Q: What does r2SCAN+rVV10 give for the etch step (*N)2(*NH)Si(OH) + H2O(g) → (*N)2Si(OH)2···*NH2 (H2O adding across the Si-N back bond (to *NH)) on (0001) face of beta-Si₃N₄ carrying 6.0 NH₂ and 6.0 NH groups per square nanometer (1.50 nm² slab model)?
A: The change in the cell's outward dipole (with the products adsorbed, from the surface before the step) is 0.05 e Å.

Task: estimate the RPBE on r2SCAN geometries result for interstitial Na in amorphous Ti₄₂C₁₇N₄₁ (largest interstitial voids as initial sites, relaxed, arithmetic mean over sites) (remark: not checked against measurements; a learned potential made the glass).
Answer: solution energy (against bulk Na) 0.17 eV

Q: What does ωB97X-D3(BJ) give for the vapor-phase reaction of the amidinate Ir(Me-amd)(CO)₂ with NH₃ yielding IrH(Me-amd)(NH₂)(CO)₂ (Me-amd: N,N'-dimethylacetamidinate)?
A: The Hirshfeld charge on the Ir in the first reactant is 0.06 e, the N-H distance (reacting bond in the second reactant) is 1.01 Å, the N-H Mayer bond order (reacting bond in the second reactant) is 1.00 and the Hirshfeld charge on the N in the second reactant is -0.33 e.

Q: What does LDA give for 3R-stacked bilayer WS₂ (AbA BcB) (sites labeled bottom to top, uppercase for anions, external vertical field D/ε0, upward taken as positive, frozen geometry, potential in the vacuum above minus that below, external linear potential removed) (remark: not checked against measurements)?
A: The electrostatic potential step at 2 V/nm is 1984.7 mV.

Q: What does r²SCAN give for interstitial Cu in amorphous Zr₄₁Si₁₁N₄₈ (largest interstitial voids as initial sites, relaxed, arithmetic mean over sites) (remark: not checked against measurements; a learned potential made the glass)?
A: The solution energy (against bulk Cu) is 0.66 eV.

Q: What does harmonic transition-state theory on r2SCAN+rVV10//rev-vdW-DF2 give for the dissociation of adsorbed SiHN(CH₃)₂ into adsorbed N(CH₃)₂ and SiH on the Si-terminated C54 TiSi₂(111) surface (remark: the same calculation in rev-vdW-DF2 missed its lab check on barriers)?
A: The log10 of the forward rate constant in s⁻¹ (200 °C) is 4.6, the log10 of the forward rate constant in s⁻¹ (300 °C) is 5.9, the log10 of the forward rate constant in s⁻¹ (400 °C) is 6.8 and the log10 of the backward rate constant in s⁻¹ (300 °C, per site at unit coverages) is 7.4.

Q: What does r²SCAN give for an additional N atom in a-WSi₂ (in one cell, at the most stable site, with nearby atoms Si 1.78, Si 1.80, Si 1.81, W 2.24 Å away) (remark: a learned potential made the glass)?
A: The Bader charge of N is -2.24 e, the rough partial volume of N is 6.8 Å³ and the largest displacement of a host atom (one of Si) is 0.54 Å.

Q: What does PBEsol + transition-state theory with r2SCAN vibrations give for an Ir monovacancy in IrSi (Pnma) (remark: the same calculation in r2SCAN missed its lab check on diffusion in compounds; the perfect crystal would probably distort at 0 K; a lower path may exist; the crystal distorts easily, so it may depend on the cell)?
A: The log10 of the defect's own diffusion coefficient in cm²/s at 300 °C (along a) is -26.1.

Q: What does r2SCAN-D4//ωB97X-D3(BJ) give for the gas-phase DEA reaction WClBr + e⁻ → WCl⁻ + Br (remark: not checked against measurements; includes a large, rough spin-orbit shift; a ground state's spin is unsure)?
A: The thermochemical threshold energy at 0 K is 2.67 eV.

Q: What does r²SCAN give for near-interface Ge dangling bond (back bonds: 2 Ge, 1 O) in Al₂O₃ on Ge(001) (0.3 Å into the Ge from interface 2, the lower (001) face of Ge against Al2O3, total charge 0, reaction: Ge• + HF → Ge-F + H) (remark: one path at one site in one model; the released atom ends up bonded, not free; the start was held apart, and is no minimum; not checked against measurements)?
A: The energy of the initial state relative to the neutral dangling bond alone and HF in the gas is -0.01 eV.

Task: estimate the HISS result for a Si dangling bond (backed by one Ge, one O and one Si) near the interface of SiO2 on Si0.5Ge0.5(001) strained to Si (0.7 Å into the Si0.5Ge0.5 from interface 2, total charge +1, reaction: Si-H → bare Si + H in a nearby bond) (remark: one path at one site in one model; the products have a lower arrangement; the same calculation in HSE06 missed its lab check).
Answer: energy of the final state relative to the neutral passivated site alone and a hole at the valence edge of Si0.5Ge0.5 2.43 eV

Q: What does r2SCAN ΔSCF give for Bi on Si's site next to C on Si's site in diamond cubic Si (Fd-3m) (charge +1, atom: Bi with 1 C at 2.40 Å and 3 Si at 2.66 Å, part of the defect) (remark: such values missed their lab check, which had only other elements; one k-point can split like atoms by about 0.3 eV; the frozen core may make Bi's shifts too large)?
A: The core-level Bi 4f binding-energy shift (relative to Bi on Si's site at charge +1) is 0.25 eV, the initial-state part of the Bi 4f shift (relative to Bi on Si's site at charge +1) is 0.28 eV and the final-state (screening) part of the Bi 4f shift (relative to Bi on Si's site at charge +1) is -0.03 eV.

Task: estimate the HISS result for O-site vacancy in amorphous quaternary In–Ga–Zn–O, In:Ga:Zn = 4:2:3 (sample #6, 168 atoms) (remark: a learned potential made the glass; not checked against measurements; corrected for the glass's own relaxation).
Answer: transition level below conduction band (+2/0, between each charge's most stable site) 0.10 eV

Q: What does RPBE give for Mg substituting for Al at the Σ5 (310)[001] symmetric tilt grain boundary in CsCl-type RuAl (1.18 solute atoms per nm²) (remark: not checked against measurements)?
A: The segregation energy from the same sort of site in bulk RuAl (negative if bound) (most stable site) is -0.98 eV.

Q: What does r2SCAN-D4//PBE0-D3(BJ) give for the gas-phase reaction Si(allyl)H3 → SiH3 + allyl (remark: not checked against measurements)?
A: The bond dissociation enthalpy at 298 K is 263.6 kJ/mol.

Task: estimate the HSE result for Zn-Ti co-doped wurtzite GaN with 8.33% Zn and 8.33% Ti on the cation sites (zero stress, one Ga₄₀Zn₄Ti₄N₄₈ special quasirandom structure (SQS)) (remark: the same calculation in r2SCAN+rVV10 missed its lab check).
Answer: optical permittivity perpendicular to c 5.35 and optical permittivity along c 5.60

Task: estimate the LDA result for polar orthorhombic (Pca21) Hf0.5Zr0.5O2 with Gd on 6.25% of the cation sites and compensating vacancies on 1.56% of the O sites ((001) film at 0% biaxial strain, one quasi-random Hf15Zr15Gd2O63 cell, single domain, axis 1 the long one and 3 along the polarization as counted from fluorite) (remark: not checked against measurements).
Answer: elastic constant C11 392 GPa, elastic constant C22 385 GPa, elastic constant C33 374 GPa, elastic constant C23 132 GPa, elastic constant C13 132 GPa and elastic constant C12 164 GPa

Q: What does r2SCAN+rVV10 give for a free-standing (11-20) film of 7 cation layers cut from α (corundum, R-3c) Ga2O3 (indexed on a 5.0 × 5.0 × 13.4 Å cell, bare) (remark: not checked against measurements)?
A: The surface stress along the cell's 5.33 Å edge (positive if tensile) is 1.39 N/m, the surface stress perpendicular to the cell's 5.33 Å edge (positive if tensile) is 3.82 N/m and the magnitude of the shear surface stress along the cell's 5.33 Å edge is 1.12 N/m.

Q: What does r2SCAN+rVV10 give for calcium and hafnium co-doped Al₀.₇₅Sc₀.₂₅N, rocksalt phase, at 2.08% and 2.08% of the cation sites, respectively (zero stress, one Al₃₄Sc₁₂HfCaN₄₈ special quasirandom structure (SQS)) (remark: this method missed its lab check)?
A: The energy relative to the wurtzite phase is 162.3 meV per formula unit.

Q: What does r2SCAN+rVV10 give for tetragonal (P42/nmc) ZrO₂:Ba with Ba at a cation-site fraction of 3.12% and compensating V_O at an O-site fraction of 1.56% (on a (111) polar-phase template at -3% epitaxial strain, in its own energetically favored orientation, one Zr₃₁BaO₆₃ quasirandom configuration) (remark: the tetragonal cell is distorted, and is tetragonal only on average)?
A: The density is 5.967 g/cm³ and the effective polar phonon frequency is 226 cm-1.

Q: What does r2SCAN-D4//ωB97X-D3(BJ) give for the gas-phase dissociative ionization e⁻ + AlH(OSiMe3) → AlH + OSiMe3⁺ (rearranged) + 2 e⁻ (remark: not checked against measurements)?
A: The thermochemical threshold energy at 0 K is 10.57 eV.

Task: estimate the RPBE//rev-vdW-DF2 result for the (101) surface of Rh2Si (Pnma) (outer planes as cut: Rh/Si/Rh/Rh at depths of 0.0/0.2/0.6/1.4 Å, axes: 5.5 × 3.9 × 7.4 Å) (remark: not checked against measurements).
Answer: surface energy 1.89 J/m²

Q: What does scalar-relativistic Hartree-Fock give for the Sr–Hf pair (neutral atoms, isolated) (lowest electronic state found, classical scattering, repulsive part of the potential, vs. center-of-mass energy) (remark: not checked against measurements)?
A: The momentum-transfer cross section (at 100 eV) is 5.26 Å², the momentum-transfer cross section (at 300 eV) is 3.28 Å², the momentum-transfer cross section (at 1000 eV) is 1.82 Å² and the momentum-transfer cross section (at 3000 eV) is 1.01 Å².

Q: What does transition-state theory on optB88-vdW//r2SCAN+rVV10 give for the reaction O-H* + SnCl4 → O-SnCl3* + HCl on OH-terminated amorphous SiO₂ (4.1 OH nm⁻²) (at a gas pressure of 10 Pa, in a 1.45 nm² simulation cell) (remark: r2SCAN+rVV10 missed its lab check on sticking probabilities; a lower path may exist; one patch of a glass that a learned potential made; the slab has a lower form)?
A: The Arrhenius activation energy of the reaction from the adsorbed state (250 °C) is 0.74 eV, the log10 of the rate constant of the reaction from the adsorbed state in s⁻¹ (250 °C) is 4.7, the log10 of the reverse rate constant in s⁻¹ (250 °C) is 10.8 and the log10 of the reaction probability per collision (250 °C) is -4.2.